Computed values

Crystal & Case & Theory & Remark & ΔE_bulk of the parent phase relative to β (C2/m) [meV per cation] \\
\hline
isolated slab of 3 cation layers cleaved from bulk α-Ga2O3 (corundum, R-3c) along the (10-10) plane & Miller indices referred to a 5.0 × 5.0 × 13.4 Å cell, clean surface & r2SCAN+rVV10 & not checked against measurements & -1.3 \\